Simulation summary

adsorbed IrCl(CO)₃ on Ir(111) with preadsorbed CH₃ at 5.8 per nm², cell cross-section 1.03 nm^2 by rev-vdW-DF2 (remark: this method missed its lab check on clean surfaces; an adsorbed state may be short-lived; it may split as it lands) -> change in adsorption energy from the clean surface (positive if weaker) 1.04 eV
OOH adsorbed on a Ru(0001) slab already carrying 1.9 chd per nm², 1.59 nm² cell, chd: 1,3-cyclohexadiene by rev-vdW-DF2 (remark: this method missed its lab check on clean surfaces; an adsorbed state may be short-lived; a bond is so stretched that an adsorbate may be little more than its pieces; includes a transfer of charge that depends on the cell, and is probably overstated; the clean surface was searched harder than the layer; the clean surface's cell may differ in width) -> change in adsorption energy from the clean surface (positive if weaker) 0.19 eV